Computed values

β-Si$_{3}$N$_{4}$, B$_{\mathrm{Si}}$-P$_{\mathrm{Si}}$ complex, charge +1, spin 1/2, about C1 symmetry, nucleus: P with 4 N at 1.65 to 1.67 Å, part of the defect, 4.1 Å from the atom with the most spin | DD-PBE0 on HSE06 geometries (remark: the isotropic part lacks core polarization) | isotropic ³¹P hyperfine coupling constant -4.09 MHz | axial hyperfine parameter b of phosphorus-31 (with A∥ = a + 2b) 0.36 MHz
zinc-blende InP (F-43m), vacancy of In, charge -2, spin 1/2, about C3v symmetry, nucleus: P with 3 In at 2.51 to 2.53 Å, 4.0 Å from the atom with the most spin, mean of 3 alike | r2SCAN on HSE06 geometries (remark: the isotropic part lacks core polarization) | isotropic ³¹P hyperfine coupling constant 48.2 MHz | axial hyperfine parameter b of phosphorus-31 (with A∥ = a + 2b) 6.43 MHz
α-quartz SiO$_{2}$, N$_{\mathrm{O}}$-P$_{\mathrm{Si}}$ complex, charge -1, spin 1/2, about C1 symmetry, nucleus: P with 1 N at 1.56 Å and 3 O at 1.65 to 1.79 Å, part of the defect and with the most spin | r2SCAN on HSE06 geometries (remark: this charge is never the stable one; the isotropic part lacks core polarization) | isotropic ³¹P hyperfine coupling constant 2811 MHz | axial hyperfine parameter b of phosphorus-31 (with A∥ = a + 2b) 136 MHz
GaP, V$_{\mathrm{Ga}}$ defect, charge -2, spin 1/2, about C3v symmetry, nucleus: P with 3 Ga at 2.35 to 2.36 Å, with the most spin | DD-PBE0 on HSE06 geometries (remark: the isotropic part lacks core polarization) | isotropic ³¹P hyperfine coupling constant 411 MHz | axial hyperfine parameter b of phosphorus-31 (with A∥ = a + 2b) 191 MHz